Computed values

Q: What does r2SCAN+rVV10 give for a (10-1)-oriented BaSiS<sub>3</sub> surface in P2<sub>1</sub>/c (remark: perhaps lowered by a distortion)?
A: The surface formation energy is 0.51 J/m2.

Q: What does DFT-r2SCAN give for the (010) surface plane of Mn-Fe-Ga compound MnFeGa in Pnma?
A: The surface formation energy is 1.86 J/m2.

Q: What does DFT-r2SCAN give for the (201) surface plane of yttrium zirconium nitride (Y<sub>3</sub>ZrN<sub>4</sub>) in Cmmm?
A: The surface formation energy is 1.21 J/m2.

Q: What does DFT-r2SCAN give for the (331) surface of pyrochlore Bi2Sn2O7 in Fd-3m (remark: may be polar)?
A: The surface formation energy is 1.07 J/m2.

Task: estimate the DFT-r2SCAN result for the (110) surface of MnCo2Ga8 in Cmmm.
Answer: surface formation energy 1.23 J/m2

Q: What does DFT-r2SCAN give for the (011) surface plane of hafnium iron silicide (HfFe<sub>2</sub>Si<sub>2</sub>) in Pbcm?
A: The surface formation energy is 1.85 J/m2.

Q: What does DFT-r2SCAN give for the (100) surface plane of Fe-Co-Ga compound Fe<sub>8</sub>Co<sub>2</sub>Ga in C2/m?
A: The surface formation energy is 2.27 J/m2.

Task: estimate the DFT-r2SCAN result for the (2-1-13) surface of Mn3FeSi4 in R3.
Answer: surface formation energy 2.02 J/m2

Q: What does DFT-r2SCAN give for the (201) surface plane of Fe-Co compound Fe<sub>3</sub>Co<sub>7</sub> in C2/m?
A: The surface formation energy is 2.70 J/m2.

Task: estimate the DFT-r2SCAN result for the (0001) surface plane of yttrium aluminum silicide (YAl<sub>2</sub>Si<sub>2</sub>) in P-3m1.
Answer: surface formation energy 0.88 J/m2

Q: What does r2SCAN+rVV10 give for the (111) surface of chalcopyrite BeSnAs2 in I-42d (remark: may be polar)?
A: The surface formation energy is 1.07 J/m2.

Q: What does DFT-PBEsol give for a (10-11)-oriented Nb<sub>2</sub>CP surface in P6<sub>3</sub>/mmc?
A: The surface formation energy is 2.32 J/m2.